At the r2SCAN+rVV10 level, InNbO3 [R-3] shows a ΔEf of -2.31 eV/atom.
At the OFR2 level, titanium tantalum niobium carbide (TiTa₂Nb₂C₄) [Cm, no. 8] (remark: doubtful: it includes the strain energy of another functional's geometry) shows a ΔEf of -0.78 eV/atom.
According to DFT-PBEsol, the (110) surface of Ta5W4Ru [P4/mmm] (4.5 Å film) has a calculated band gap of 0.00 eV.
At the r2SCAN+rVV10 level, a neutral O vacancy (site 2 of 2) in Mg2PbMnO6 [R3] (40-atom cell) shows a calculated max. energy gap near EF of 1.089 eV and a calculated HOMO-LUMO gap of 1.089 eV.
At the SevenNet-0 (machine-learned potential) level, cesium lanthanum bismuth selenide (Cs₂LaBiSe₄) [P2/m, no. 10] shows a Voigt–Reuss–Hill shear modulus of 13.87 GPa, a VRH Young's modulus of 36.14 GPa, a νH of 0.303, a vL (polycrystal) of 3.034 km s⁻¹, a speed of sound (shear waves, polycrystal) of 1.613 km s⁻¹ and a ΘD (elastic) of 162.2 K.
At the PET-OMat-S (machine-learned potential) level, the (110) surface of Ti3Ni2 [P4/mmm] (8.4 Å film) shows a surface formation energy of 1.57 J m-2.
According to r2SCAN+SOC, the (101) surface of magnesium zirconium nitride (MgZrN₂) [I4₁/amd, no. 141] (12.0 Å thick film) has an electron affinity (EA) of 2.77 eV.
According to rVV10, ZrTiSe2Te2 [P2/m] has a ΔEf of -0.96 eV/atom.